| Crystal | System | Method | Remark | Stable charge state at the a-In3GaZn2O8 VBM [e] | q at EF = E_CBM of amorphous In3GaZn2O8 [e] |
|---|---|---|---|---|---|
| N on O's site near the interface of amorphous Al2O3 on amorphous In3GaZn2O8 | 6.9 Å into the amorphous In3GaZn2O8 from interface 1 | r2SCAN | one site in one model; shallow levels aren't counted; includes a wider rearrangement of the stack; a more oxidized form may be more stable | 5 | -1 |
| nitrogen on the oxygen site near the interface of a-HfO2 on a-In3GaZn2O8 | z = 2.6 Å into amorphous In3GaZn2O8, with z = 0 at interface 1 | HSE06 | one site in one model; shallow levels aren't counted; includes a wider rearrangement of the stack; a more oxidized form may be more stable; its depth differs with its charge | 5 | -1 |